CuPdSc3 (P2/m)
functional: r2SCAN
density: 5.030 g/cm³
mean distance to the nearest neighbour: 2.766 Å
lattice constant a: 5.608 Å
lattice constant b: 4.542 Å
lattice constant c: 7.901 Å
β of the conventional cell: 90.01 °

AuCsHgTe2 (Cmme)
functional: r2SCAN
density: 6.862 g/cm³
mean distance to the nearest neighbour: 2.935 Å
lattice constant a: 7.201 Å
lattice constant b: 14.71 Å
lattice constant c: 7.182 Å
mean distance from the Te site to its first shell of neighbours: 2.579 Å